| Formula | Space group | Case | Theory | Result |
|---|---|---|---|---|
| ordered Ba0.5Ca0.5O2(001) surface | P-1, #2 | half a plane of O termination above Ba, from the bulk band edges | r2SCAN meta-GGA | ionization potential 3.42 eV |
| MgRu2Ga2(110) surface | P4/mbm, #127 | half a plane of Mg termination above Ru | r2SCAN meta-GGA | E_surf 1.75 J m⁻² |